First-principles data

Task: estimate the LAK result for Sn2Au7Rb2Cs2 (R3m) (remark: doubtful: it includes the strain energy of another functional's geometry).
Answer: E_f -0.50 eV atom⁻¹

Q: What does PBEsol give for WRuO4 (Cmmm)?
A: The E_f is -1.60 eV atom⁻¹.